Simulation summary

crystal & space group & theory & HSE06 lattice thermal conductivity along the most conductive direction at 300 K [W/m·K] \\
\hline
CrVO4-type InPO$_4$ & Cmcm & HSE06 & 11.66 \\
monoclinic Ge4 Hf4 O20 Pb1 Sr3 & C2 & HSE06 & 1.73 \\